Simulation summary

r²SCAN predicts that RuBa$_{2}$N$_{3}$ (Cmce) has a nearest-neighbour Ru–N distance of 1.86 Å and a nearest-neighbour Ba–N distance of 2.73 Å.